At the DFT-PBEsol level, AlWO₄ [C2/m] (shear strain of +3% between the [100] and [010] directions) shows a computed smallest direct gap of 1.126 eV.
At the DSH level, AlInS₃ [R3c] (-4.5% strain along [0001], no Poisson relaxation) shows a computed smallest direct gap of 3.329 eV.